DFT results

formula	functional	entropy of reaction at 298 K and 1 bar [J/(mol K)]	change in zero-point energy on reaction [kJ/mol]
gas-phase formation of WH4(O) and BH2Cl from WH3(O)Cl and BH3 via ligand exchange	ωB97X-D3(BJ)	17.3	-2.1